Computed values

RhSi (Pnma), dissolved Sc, rich limits set by the pure elements or spontaneous vacancies, ignoring other compounds by optB86b-vdW on r²SCAN geometries (remark: the same calculation in r2SCAN missed its lab check; this route is in doubt) => activation energy for Rh-vacancy-mediated diffusion at equilibrium under Rh-rich conditions, referenced to the most stable site 7.10 eV, Si-rich equilibrium activation enthalpy of diffusion via V_Rh, with its most stable site as the zero of energy 3.68 eV